Computed values

Calculations on Ga_Ru in RuAl [Pm-3m, cubic] with RPBE on r2SCAN geometries (remark: not checked against measurements) yield a solution energy (against bulk Ga and bulk Ru) of 0.48 eV.
With optB86b-vdW on r2SCAN geometries, we obtain for Zn_Si in RhSi [Pnma, orthorhombic] (rich limits set by the pure elements or spontaneous vacancies, ignoring other compounds) (remark: not checked against measurements) a solution energy (Rh-rich, Zn from bulk Zn) of -0.19 eV and a solution energy (Si-rich, Zn from bulk Zn) of 1.37 eV.
With r2SCAN, we obtain for Pt_Os in Os [P63/mmc, hexagonal] (remark: not checked against measurements) a solution energy (against bulk Pt) of 0.51 eV.
With RPBE on r2SCAN geometries, we obtain for Os_C in ZrC [Fm-3m, cubic] (remark: not checked against measurements) a solution energy (against bulk Os and diamond) of 7.02 eV.